Simulation summary

DFT-HSE06 gives a Ta substitutional on Mg (Ta_Mg) in MgZnSe2 in P-4m2 (atomically ordered alloy) a distance between Ta and its nearest neighbor Se in the +3 charge state of 2.40 Å and a displacement of Ta from the lattice site in charge state +3 of 0.01 Å.